{"compound": "amorphous In-Ga mixed oxide with a molar In-to-Ga ratio of 1:2", "system": "In atom (bonded to 5 O at 2.11 to 2.31 Å), defect-free, melt-quenched sample 6", "method": "r²SCAN with semicore states", "remark": "such values missed their lab check, which had only other elements; a learned potential made the glass", "C_Q(¹¹⁵In) [MHz]": 372}
{"compound": "amorphous In-Ga-Zn oxide (In:Ga:Zn = 10:1:1)", "system": "In atom (bonded to 5 O; 3.36 Å from the defect) at interstitial H (charge +1; as a hydroxyl; nearest metals Zn at 2.5 Å, In at 2.7 Å, In at 2.8 Å, In at 2.8 Å and In at 3.4 Å)", "method": "LAK on r²SCAN geometries", "remark": "such values missed their lab check, which had only other elements; a learned potential made the glass", "C_Q(¹¹⁵In) [MHz]": 236}
{"compound": "amorphous In-Zn oxide (In:Zn = 5:1)", "system": "In atom (bonded to 6 O; 3.09 Å from the defect) at interstitial H (charge -1; as H on metal; nearest metals In at 1.9 Å, In at 1.9 Å, In at 3.1 Å, In at 3.3 Å and Zn at 3.4 Å)", "method": "LAK on r²SCAN geometries", "remark": "such values missed their lab check, which had only other elements; a learned potential made the glass; usually not the lowest form at this charge", "C_Q(¹¹⁵In) [MHz]": -127}
{"compound": "amorphous In-Ga oxide (In:Ga = 2:1)", "system": "In atom (bonded to 5 O; to 6 O without the defect; 2.17 Å from the defect) at an O vacancy (charge +2; the missing O was bonded to 3 In; nearest metals In at 2.2 Å, In at 2.3 Å, In at 2.5 Å, In at 3.4 Å and In at 3.4 Å)", "method": "HSE06 on r²SCAN geometries", "remark": "such values missed their lab check, which had only other elements; a learned potential made the glass", "C_Q(¹¹⁵In) [MHz]": -235}
{"compound": "amorphous In-Ga oxide (In:Ga = 1:1)", "system": "In atom (bonded to 5 O; 3.75 Å from the defect) at an O vacancy with one H 3.0 Å away (charge +1; as H on metal; the missing O was bonded to 2 In and 2 Ga; the metals nearest to the vacant site are In at 2.2 Å, Ga at 2.4 Å, Ga at 2.4 Å, In at 2.8 Å and Ga at 3.4 Å)", "method": "LAK on r²SCAN geometries", "remark": "such values missed their lab check, which had only other elements; a learned potential made the glass; the sign means little, as η is near 1", "C_Q(¹¹⁵In) [MHz]": -269}
{"compound": "a-In–Ga–Zn–O with cation ratio In:Ga:Zn = 4:1:1", "system": "In atom (bonded to 5 O at 2.08 to 2.27 Å), defect-free, melt-quenched sample 5", "method": "LAK on r²SCAN geometries", "remark": "such values missed their lab check, which had only other elements; a learned potential made the glass", "C_Q(¹¹⁵In) [MHz]": -234}
{"compound": "amorphous In-Zn mixed oxide with a molar In-to-Zn ratio of 1:2", "system": "In atom (bonded to 5 O at 2.07 to 2.28 Å) (the higher in coupling of 2 such), defect-free, melt-quenched sample 6", "method": "r²SCAN with semicore states", "remark": "such values missed their lab check, which had only other elements; a learned potential made the glass; the sign means little, as η is near 1", "C_Q(¹¹⁵In) [MHz]": 311}
{"compound": "a-In–Ga–Zn–O with cation ratio In:Ga:Zn = 1:1:4", "system": "In atom (bonded to 5 O; to 6 O without the defect; 3.01 Å from the defect) at an O vacancy holding one H (charge +1; as H on metal; the missing O was bonded to 2 In and 2 Zn; nearest metals In at 1.9 Å, Zn at 2.0 Å, Zn at 2.2 Å, In at 3.0 Å and Ga at 3.0 Å)", "method": "LAK on r²SCAN geometries", "remark": "such values missed their lab check, which had only other elements; a learned potential made the glass", "C_Q(¹¹⁵In) [MHz]": 210}
{"compound": "a-In–Ga–Zn–O with cation ratio In:Ga:Zn = 1:1:2", "system": "In atom (bonded to 5 O; 2.80 Å from the defect) at an O vacancy holding one H (charge +1; as H on metal; the missing O was bonded to 1 In and 2 Zn; nearest metals Zn at 1.9 Å, Zn at 1.9 Å, In at 2.8 Å, Ga at 3.2 Å and Ga at 3.4 Å)", "method": "DFT-r2SCAN", "remark": "such values missed their lab check, which had only other elements; a learned potential made the glass", "C_Q(¹¹⁵In) [MHz]": -421, "electric field gradient asymmetry parameter": 0.30}
{"compound": "InGaZnO₄ in the amorphous state", "system": "In atom (bonded to 6 O; 3.39 Å from the defect) at interstitial H (charge +1; as a hydroxyl; nearest metals Ga at 2.3 Å, In at 2.5 Å, Zn at 2.5 Å, In at 2.8 Å and In at 3.4 Å)", "method": "DFT-r2SCAN", "remark": "such values missed their lab check, which had only other elements; a learned potential made the glass; includes a lasting rearrangement of the glass", "C_Q(¹¹⁵In) [MHz]": -236, "electric field gradient asymmetry parameter": 0.66}
{"compound": "amorphous In-Zn mixed oxide with a molar In-to-Zn ratio of 1:1", "system": "In atom (bonded to 5 O and 1 H; to 6 O without the defect; 1.97 Å from the defect) at an O vacancy holding one H (charge +1; as H on metal; the missing O was bonded to 3 In and 1 Zn; nearest metals Zn at 1.8 Å, In at 2.2 Å, In at 2.3 Å, In at 2.8 Å and In at 2.9 Å)", "method": "DFT-r2SCAN", "remark": "such values missed their lab check, which had only other elements; a learned potential made the glass", "C_Q(¹¹⁵In) [MHz]": 253, "electric field gradient asymmetry parameter": 0.27}
{"compound": "amorphous In-Zn mixed oxide with a molar In-to-Zn ratio of 1:3", "system": "In atom (bonded to 6 O at 2.10 to 2.52 Å), defect-free, melt-quenched sample 5", "method": "r²SCAN with semicore states", "remark": "such values missed their lab check, which had only other elements; a learned potential made the glass", "C_Q(¹¹⁵In) [MHz]": 121}
{"compound": "amorphous In-Ga-Zn oxide (In:Ga:Zn = 3:1:2)", "system": "In atom (bonded to 6 O; 3.69 Å from the defect) at interstitial H (charge -1; as H on metal; nearest metals In at 1.9 Å, In at 2.0 Å, Zn at 2.3 Å, Zn at 2.8 Å and In at 3.2 Å)", "method": "LAK on r²SCAN geometries", "remark": "such values missed their lab check, which had only other elements; a learned potential made the glass; usually not the lowest form at this charge", "C_Q(¹¹⁵In) [MHz]": 336}
{"compound": "a-In–Ga–Zn–O with cation ratio In:Ga:Zn = 3:2:1", "system": "In atom (bonded to 5 O at 2.07 to 2.19 Å) (the higher in coupling of 2 such), defect-free, melt-quenched sample 6", "method": "r²SCAN with semicore states", "remark": "such values missed their lab check, which had only other elements; a learned potential made the glass", "C_Q(¹¹⁵In) [MHz]": 188}
{"compound": "amorphous In-Zn oxide (In:Zn = 2:1)", "system": "In atom (bonded to 5 O; 3.98 Å from the defect) at an O vacancy holding one H (charge +1; as H on metal; the missing O was bonded to 3 In and 1 Zn; nearest metals Zn at 2.0 Å, In at 2.1 Å, In at 2.2 Å, In at 2.8 Å and In at 3.5 Å)", "method": "LAK on r²SCAN geometries", "remark": "such values missed their lab check, which had only other elements; a learned potential made the glass; the sign means little, as η is near 1", "C_Q(¹¹⁵In) [MHz]": -104}
{"compound": "amorphous In-Ga oxide (In:Ga = 3:1)", "system": "In atom (bonded to 6 O; 2.65 Å from the defect) at interstitial H (charge +1; as a hydroxyl; nearest metals In at 2.5 Å, In at 2.7 Å, In at 2.9 Å, In at 3.2 Å and In at 3.3 Å)", "method": "LAK on r²SCAN geometries", "remark": "such values missed their lab check, which had only other elements; a learned potential made the glass", "C_Q(¹¹⁵In) [MHz]": -167}